{"compound": "baddeleyite-type HfO2", "system": "(W_Hf–Ba_Hf) defect complex, charge +1, spin 1/2, about C1 symmetry, nucleus: O with 3 Hf at 2.05 to 2.12 Å, 2.65 Å from the atom with the most spin", "method": "HSE", "remark": "a lower, rearranged state exists", "net p spin on the atom (in its PAW sphere) [electrons]": 0.020}